Calculated properties

According to r2SCAN+rVV10, O2 adsorbed on amorphous Al2O3 with 7.2 OH per nm² (coverage 0.90 per nm², intact) (remark: one small patch, and a learned potential made the glass; the surface is metastable, as it has a lower form) has a sum of the net atomic Bader charges over the adsorbate of -0.03 e, an E_vac(after adsorption) − E_vac(before adsorption) of 0.00 eV and an absolute Hirshfeld spin moment of the adsorbate of 1.96 μ_B.
At the ωB97M-V//ωB97X-D3(BJ) level, SnOBr2⁻(g) → SnOBr(g) + Br⁻(g) (remark: not checked against measurements) shows a D(0 K) of 2.00 eV.
At the one-shot HSE06 on r2SCAN+rVV10 orbitals and geometries level, a substrate-free HfO2 film 4 cation layers thick, cut parallel to the (110) plane of the tetragonal P42/nmc crystal (indexed on a 3.6 × 3.6 × 5.2 Å cell, bare, held to its symmetry) (remark: this method missed its lab check; keeps its phase only while its symmetry is held; the k-mesh can miss a band edge) shows an ionization energy (IE) from the bulk VBM to the mean vacuum level of the two faces of 9.06 eV.
According to harmonic transition-state theory on optB88-vdW//rev-vdW-DF2, Al(N(CH3)2)2(acac)* → Al(N(CH3)2)(acac)* + N(CH3)2* on the Al/Ir-terminated IrAl(110) surface (acac: acetylacetonate) (remark: the same calculation in rev-vdW-DF2 missed its lab check on barriers) has a log10(kf/s⁻¹) at 200 °C of 5.8, a log10(kf/s⁻¹) at 300 °C of 7.2, a log10(kf/s⁻¹) at 400 °C of 8.1, a log10(k_rev/s⁻¹) at 300 °C, per site at unit coverages of 1.0 and a log10 of the reactive uptake coefficient per gas-surface collision at T = 300 °C of 0.0.
At the PBE0-D3(BJ)//ωB97X-D3(BJ) level, the gas-phase electron-impact dissociative ionization IrH3 + e⁻ → H⁺ + IrH2 + 2e⁻ (remark: not checked against measurements) shows a minimum energy thermochemically required for the reaction at 0 K of 16.71 eV.
At the HSE06 level, hexagonal MgB2 (remark: not checked against measurements) shows a ballistic-limit conductance per cross-sectional area, current crossing the (0001) plane of 0.706 ×10¹⁵ S/m², a ballistic-limit conductance per cross-sectional area, current crossing the (10-10) plane of 0.784 ×10¹⁵ S/m², a ballistic-limit conductance per cross-sectional area, current crossing the (11-20) plane of 0.782 ×10¹⁵ S/m², a ballistic-limit conductance per cross-sectional area, current crossing the (10-11) plane of 0.767 ×10¹⁵ S/m² and an orientation-averaged ballistic conductance per unit area of 0.769 ×10¹⁵ S/m².
At the r2SCAN ΔSCF on r2SCAN+rVV10 geometries level, a surface Ti atom (bonded to 5 N, and to O of the adsorbate; 0.2 Å above the adsorbate-free surface's top heavy atom; one of 2 alike) beside reacted H2O2 (split into 2 × OH (on Ti)) on clean TiN(100) surface (coverage 0.86 per nm²) (remark: its lab check passed, but had no case like this; its calibration, in a metal, may not carry over; other products may be lower) shows a Ti 2p3/2 binding energy (referenced to the Fermi level, calibrated to one measured line) of 455.58 eV.
According to r2SCAN on HSE06 geometries, a P dopant on a Si site paired with a C dopant on an O site (P_Si–C_O) in α-quartz SiO2 (P3221, #154) (charge 0, spin 1/2, about C1 symmetry, nucleus: O with 2 Si at 1.60 to 1.62 Å, 2.77 Å from the atom with the most spin) has a ¹⁷O NQCC of -5.04 MHz and a Voronoi spin population of the atom of 0.004 electrons.
At the r2SCAN+rVV10//rev-vdW-DF2 level, the reaction Ru(cyclo[C(CH(CH3)2)CHCHC(CH2)CHCH])(chd)* → Ru(chd)* + cyclo[C(CH(CH3)2)CHCHC(CH2)CHCH]* on Ru(0001) (chd: 1,3-cyclohexadiene) (remark: the same calculation in rev-vdW-DF2 missed its lab check) shows a transition-state energy relative to the adsorbed reactant of 0.86 eV.
At the r2SCAN+rVV10 level, the etch step CH3F(g) → CH3 (on 3 Co) + F (on 3 Co) (CH3F breaking its C-F bond) on clean Co(0001) slab (0.84 nm² cell) (remark: not checked against measurements) shows an activation energy from the adsorbed state of 1.00 eV, an ETS − E_separated reactants of 0.67 eV, a reverse barrier of 2.63 eV and a largest cumulative energy rise between any state and a later one on the reaction pathway of 1.00 eV.
According to rev-vdW-DF2 on r2SCAN+rVV10 geometries, the reaction Si-O + H2O → Si-OH + H-O of one molecule with one Si-O bond in amorphous Si4O5N2 (at one 1.65 Å bond picked for a low transition state, with the attacked Si bonded to 2 O and 2 N, and the leaving O to 2 Si at an angle of 91° to the bond) (remark: not checked against measurements; a learned potential made the glass) has a pre-reactive complex energy relative to the separated reactants (free molecule and empty glass) of -0.05 eV.
At the DD-RSH-CAM level, Co on C's site in C (Fd-3m) shows a shortest Co–C separation, defect charge +1 of 1.72 Å, a displacement of Co from the lattice site in charge state +1 of 0.02 Å, a shortest Co–C separation, defect charge 0 of 1.74 Å, a displacement of Co from the lattice site in charge state 0 of 0.07 Å, a shortest Co–C separation, defect charge -1 of 1.75 Å and a displacement of Co from the lattice site in charge state -1 of 0.04 Å.
According to HSE06//r2SCAN+rVV10, the reaction 1/2 Cl2(g) → Cl(surface) on Cl-covered Ge(100) at 1.6 Cl atoms/nm², starting from the clean p(2×2) buckled-dimer surface (1.28 nm² cell) (remark: r2SCAN+rVV10 missed its lab check on metals) has a mean reaction energy between zero coverage and this coverage of -2.10 eV.
At the rev-vdW-DF2 level, an adatom of Sn on free-standing monolayer h-BN shows a ground-state charge for electron chemical potential at midgap of 0.00 e.
At the LAK on r2SCAN geometries level, an O atom (bonded to 3 In; 3.43 Å from the defect) at interstitial H (charge -1; as a hydroxyl; nearest metals Ga at 2.5 Å, In at 2.7 Å, In at 2.9 Å, In at 2.9 Å and Zn at 3.0 Å) in amorphous InGaZnO4 (remark: such values missed their lab check; a learned potential made the glass; it may ionize in a larger cell; metals trap two of the electrons, and in HSE06 such forms are almost never as stable as charge +1; includes a lasting rearrangement of the glass) shows a NQCC C_Q for ¹⁷O of 4.35 MHz.
According to PBEsol ΔSCF on r2SCAN+rVV10 geometries, a Si atom (in SiH3; bonded to 3 H, and to Si of the surface) of the adsorbed product of the step Si-H* + SiH3(NiPr2) → Si-SiH3* + HNiPr2 on H-covered Si(100)-p(2×1) with all dimers doubly occupied (one H per dimer Si) (coverage 0.85 per nm²) (remark: not checked against measurements; the product may have lower forms) has a Si 2p3/2 core-electron binding energy shift (ΔCEBE) relative to Si attached to 3 H and N in an isolated SiH3(NiPr2) molecule of -1.59 eV.
At the detailed balance with unit sticking on RPBE//rev-vdW-DF2 level, HCN adsorbed on Ni/Si-terminated NiSi(111) (remark: the same calculation in rev-vdW-DF2 missed its lab check on binding energies) shows a log10 k_des (s⁻¹) at 200 °C of 3.9, a log10 k_des (s⁻¹) at 300 °C of 6.3 and a log10 k_des (s⁻¹) at 400 °C of 7.9.
At the transition-state theory on optB88-vdW//r2SCAN+rVV10 level, the reaction Hf(NMe2)4 → Hf(NMe2)3* + NMe2* (Hf(NMe2)4 = tetrakis(dimethylamido)hafnium) at a full inhibitor layer of diethyl sulfide (bound by Et2S → C2H5S* + C2H5*; 2.7 per nm²), less one molecule per cell, on bare W(110) (1.48 nm² cell, gas at 10 Pa) (remark: not checked against measurements; from a constrained structure, not a true saddle; the inhibitors move aside, over an unknown barrier; the top may be a constrained point on the way into the layer; with estimated vibrations) shows a log10[k(250 °C)/s⁻¹] for the adsorbed precursor state reacting of 0.7.
At the DLPNO-CCSD(T)/CBS//B3LYP-D4 plus ωB97M-V/SMD solvation level, the aq. reaction producing Ge(OH)(OSiH3)3 + SiH4 from H2O + Ge(SiH3)(OSiH3)3 (undissociated molecules at 1 mol/L in pure water, no explicit solvent) (remark: checked against only a few measurements) shows a Gibbs free energy of reaction at 25 °C of -18.7 kJ mol⁻¹.
According to HSE06 on r2SCAN geometries, an O atom (neighbours Ga at 1.84 Å (which has 3 O), In at 2.21 Å (6 O), In at 2.23 Å (5 O); 2.9 Å from the defect) at an O vacancy (charge +1; the missing O was bonded to 1 In, 1 Ga and 1 Zn; nearest metals Ga at 1.6 Å, In at 2.3 Å, Zn at 2.6 Å, Ga at 3.4 Å and Zn at 3.5 Å) in amorphous In-Ga-Zn oxide (In:Ga:Zn = 2:1:1) (remark: not checked against measurements; a learned potential made the glass; this form is never the stable one in HSE06) has an isotropic component of the ¹⁷O hyperfine tensor of -34.8 MHz, a ¹⁷O hyperfine principal value (smallest in magnitude) of -23.5 MHz, a ¹⁷O HFC tensor principal value of intermediate magnitude of -23.9 MHz and a largest-magnitude principal value of the ¹⁷O hyperfine tensor of -56.9 MHz.
At the r²SCAN level, a Zn atom (neighbours O at 1.90, 2.01, 2.01 and 2.07 Å; nearest metal Zn at 2.96 Å; 4.96 Å from the defect) at an O vacancy (charge +1; the missing O was bonded to 2 In and 2 Zn; nearest metals Zn at 2.0 Å, In at 2.1 Å, In at 2.4 Å, Zn at 2.8 Å and In at 3.4 Å) in a-InGaZnO (In:Ga:Zn = 2:1:3) (remark: not checked against measurements; a learned potential made the glass; it may ionize in a larger cell; the isotropic part lacks core polarization; this form is never the stable one in HSE06) shows a contact hyperfine coupling to the Zn-67 nucleus of 24.6 MHz, a smallest-magnitude principal value of the ⁶⁷Zn hyperfine tensor of 23.9 MHz, a ⁶⁷Zn hyperfine coupling Ayy (intermediate-magnitude principal value) of 24.0 MHz and a largest-magnitude principal value of the ⁶⁷Zn hyperfine tensor of 25.9 MHz.
At the harmonic transition-state theory on optB88-vdW//rev-vdW-DF2 level, SiClF* → SiF* + Cl* on the Si-terminated NbSi2(10-12) surface (remark: the same calculation in rev-vdW-DF2 missed its lab check on barriers) shows a log10(kf/s⁻¹) at 200 °C of 9.2, a log10(kf/s⁻¹) at 300 °C of 9.7, a log10(kf/s⁻¹) at 400 °C of 10.1 and a log10(k_rev/s⁻¹) at 300 °C, per site at unit coverages of 4.7.
At the r²SCAN level, a Zn atom (bonded to 4 O; 3.94 Å from the defect) at an O vacancy (charge 0; the missing O was bonded to 2 In and 2 Ga; nearest metals Ga at 1.5 Å, Ga at 1.9 Å, In at 2.4 Å, In at 2.5 Å and Zn at 3.5 Å) in amorphous In-Ga-Zn oxide (In:Ga:Zn = 4:2:3) (remark: such values missed their lab check; a learned potential made the glass; it may ionize in a larger cell) shows a ⁶⁷Zn NMR quadrupolar coupling parameter C_Q of 21.8 MHz and an electric field gradient asymmetry parameter of 0.63.
At the a collision-limit estimate on ωB97M-V//PBE0-D3(BJ) level, the gas-phase reaction SeClI → SeCl + I (remark: not checked against measurements; spin-orbit coupling is treated only roughly) shows a common logarithm of an upper bound on the high-pressure-limit rate constant in s⁻¹ at 200 °C of -0.3, a common logarithm of an upper bound on the high-pressure-limit rate constant in s⁻¹ at 300 °C of 2.4 and a common logarithm of an upper bound on the high-pressure-limit rate constant in s⁻¹ at 400 °C of 4.3.
At the detailed balance with unit sticking on optB88-vdW//rev-vdW-DF2 level, Ni(CO)4 adspecies on the Si termination of NiSi2(111) (remark: the same calculation in rev-vdW-DF2 missed its lab check on binding energies) shows a log10 k_des (s⁻¹) at 200 °C of 11.4, a log10 k_des (s⁻¹) at 300 °C of 12.1 and a log10 k_des (s⁻¹) at 400 °C of 12.6.
At the PBE0-D3(BJ)//ωB97X-D3(BJ) level, the gas-phase electron-impact dissociative ionization GeF(NH2) + e⁻ → F⁺ + Ge(NH2) + 2e⁻ (remark: not checked against measurements) shows a minimum energy thermochemically required for the reaction at 0 K of 22.79 eV.
At the r²SCAN level, C on an interfacial Si site (coherent interface, C54 TiSi2(001) / O-terminated α-quartz SiO2(0001)) (substituting for Si 1.2 Å from the interface plane, one solute atom per 0.59 nm², matched at 1:1 surface cells, rotated by 0.1°, SiO2 strained by -2.9% and -3.4%, with a the shortest axis and c the longest) (remark: not checked against measurements; an idealized interface, with no sites tried inside the SiO2; the solute relaxes over 1 Å off that site) shows an energy change on moving the solute from a substitutional site in bulk TiSi2 to the segregation site of -2.96 eV.
According to B3LYP-D4/C-PCM with 12 explicit outer waters, [Pb(C2H3N3)(H2O)5]²⁺ in aqueous solution (pentagonal pyramidal, singlet, ligand bound by 1 ring N, protonated at ring N; ligand, in any protonation state: 1,2,4-triazole) has an average distance from lead to the nitrogen donor in the ligand's ring of 2.459 Å, a d_avg(Pb–OH₂) of 2.688 Å, a count of donated hydrogen bonds to outer-sphere water of 9 and a number of solute–outer water hydrogen bonds with the solute as acceptor of 1.
At the r²SCAN level, an O atom (bonded to 1 In and 3 Zn; 2.94 Å from the defect) at an O vacancy holding one H (charge -1; as H on metal; the missing O was bonded to 1 Ga and 3 Zn; nearest metals Zn at 1.4 Å, Zn at 1.4 Å, Zn at 1.6 Å, Zn at 3.4 Å and Zn at 3.4 Å) in a-InGaZnO (In:Ga:Zn = 1:3:6) (remark: such values missed their lab check; a learned potential made the glass; metals trap two of the electrons, and in HSE06 such forms are almost never as stable as charge +1) shows a NQCC C_Q for ¹⁷O of -1.76 MHz and an electric field gradient asymmetry parameter of 0.79.
According to PBE0-D3(BJ)//ωB97X-D3(BJ), dissociative electron capture by SiCl3(OH) in the gas phase giving SiCl3 + OH⁻ (remark: not checked against measurements) has a minimum energy thermochemically required for the reaction at 0 K of 3.70 eV.
According to B2GP-PLYP-D3(BJ)//ωB97X-D3(BJ), the gas-phase dissociative electron attachment e⁻ + Ru(EtCp)(CO)2 → Ru(EtCp)(CO)⁻ + CO (remark: not checked against measurements) has a minimum energy thermochemically required for the reaction at 0 K of 1.14 eV.
According to HSE06, interstitial H in amorphous In-Ga-Zn-O with an In:Ga:Zn atomic ratio of 10:1:1 (mean over 6 sites with 2 In around the hydroxyl's O) (remark: a learned potential made the glass; not checked against measurements) has a minimum one-hop energy barrier, proton to another O atom, q = +1 of 0.63 eV.